DFT results

With r²SCAN, we obtain for an O atom (bonded to 2 In and 1 Ga; 3.93 Å from the defect) at interstitial H (charge -1; as H on metal; nearest metals Zn at 1.7 Å, In at 1.9 Å, Zn at 2.7 Å, In at 2.9 Å and Ga at 3.3 Å) in amorphous-phase InGaZnO4 (remark: not checked against measurements; a learned potential made the glass; usually not the lowest form at this charge; includes a lasting rearrangement of the glass; without the cell's charged background, about 0.2 eV higher per unit of positive charge; with the core hole its sign may differ) an initial-state O 1s binding-energy shift (relative to its element's mean in the defect-free film) of -0.27 eV and an initial-state O 1s binding-energy shift (relative to the same atom without the defect) of -0.17 eV.